Computed values

Within LAK on r²SCAN geometries, an O atom (bonded to 1 In, 1 Ga and 2 Zn; 3.85 Å from the defect) at interstitial H (charge +1; as a hydroxyl; nearest metals Ga at 2.4 Å, In at 2.7 Å, Zn at 2.9 Å, In at 2.9 Å and Zn at 3.2 Å) in amorphous InGaZnO₄ with a low mass density of 4.75 g cm⁻³ (remark: such values missed their lab check; a learned potential made the glass) is found to have a C_Q(¹⁷O) of 2.51 MHz.